Computed values

1. near-interface O vacancy in Al₂O₃/Al₀.₂₅Ga₀.₇₅N(0001), 3.2 Å into the amorphous Al2O3 from interface 2, the N face, (000-1), of Al0.25Ga0.75N against Al2O3, at a site bonded to 3 Al: HISS (remark: one site in one model; the same calculation in HSE06 missed its lab check) defect transition level (+1/0) above EV of Al₀.₂₅Ga₀.₇₅N 4.04 eV
2. an N dangling bond (backed by three Ga) near the interface of SiO2 on the polar faces of Al0.25Ga0.75N, 1.1 Å into the Al0.25Ga0.75N from interface 2, the N face, (000-1), of Al0.25Ga0.75N against SiO2: HSE06 (remark: one site in one model; this method failed its lab check on Si and SiC) defect transition level (0/-1) above EV of Al₀.₂₅Ga₀.₇₅N 1.94 eV, energy from the 0/-1 defect transition level up to the Al₀.₂₅Ga₀.₇₅N CBM 1.78 eV, E(0/-1) − EV, with EV of amorphous SiO₂ 2.82 eV, depth of the (0/-1) defect level below the conduction band edge of amorphous SiO₂ 4.65 eV
3. N DB with two Al back bonds and one Ga back bond near the Si₃N₄/Al₀.₂₅Ga₀.₇₅N interfaces on the polar faces, 1.0 Å into the Al0.25Ga0.75N from interface 2, the N face, (000-1), of Al0.25Ga0.75N against Si3N4: TASK (remark: one site in one model; the same calculation in HSE06 failed its lab check on Si and SiC) defect transition level (0/-1) above EV of Al₀.₂₅Ga₀.₇₅N 0.90 eV
4. N vacancy near the pseudomorphic Al₀.₂₅Ga₀.₇₅N/GaN(0001) interface, 4.1 Å into the Al0.25Ga0.75N from interface 2, the N face, (000-1), of GaN against Al0.25Ga0.75N, at a site bonded to 1 Al + 3 Ga: HSE06 (remark: one site in one model; a metastable level; this method missed its lab check) defect transition level (+2/+1) above EV of Al₀.₂₅Ga₀.₇₅N 0.62 eV, energy from the +2/+1 defect transition level up to the Al₀.₂₅Ga₀.₇₅N CBM 3.10 eV